| Compound | Symmetry | System | Method | Remark | Quadrupole coupling eQVzz/h of ⁹¹Zr [MHz] |
|---|---|---|---|---|---|
| m-ZrO2 | - | Va_{O}–Ca_{Zr} complex, charge -1, spin 1/2, on the O site with 3 Zr at a mean 2.09 Å, about C1 symmetry, nucleus: Zr with 6 O at 2.05 to 2.27 Å, 3.48 Å from the atom with the most spin | PBEsol on HSE06 geometries | not checked against measurements | -44.7 |
| HfZrO4 | Pc | S on O's site, polar orthorhombic phase, Hf and Zr in alternate (001) planes, charge -1, spin 1/2, on the O site with 1 Hf and 2 Zr at a mean 2.11 Å, about C1 symmetry, nucleus: Zr with 6 O at 2.10 to 2.38 Å and 1 S at 2.37 Å, with the most spin | PBEsol on HSE06 geometries | not checked against measurements | -45.1 |